{"formula": "alpha-ZrSi (010)", "sg": "Pnma", "case": "thickness t = 5.7 Å", "xc": "DFT (PBE)", "mean NN distance [angstrom]": 2.553, "slab thickness between the outermost nuclei [angstrom]": 3.960, "minimum interatomic distance [angstrom]": 2.422}
{"formula": "CdSiBi2 (110)", "sg": "I-42d", "case": "thickness t = 4.6 Å", "xc": "r2SCAN meta-GGA", "mean NN distance [angstrom]": 2.658, "slab thickness between the outermost nuclei [angstrom]": 3.710, "minimum interatomic distance [angstrom]": 2.575}